formula; space group; functional; antisite fraction at 1000 K from an MLIP-based cluster expansion [%]; energy of ordering from the cluster expansion of a machine-learned force field [meV/atom]
PtAu; R-3m; PET-MAD, in a cluster expansion on structures that the potential relaxed and DFT didn't; 50; 17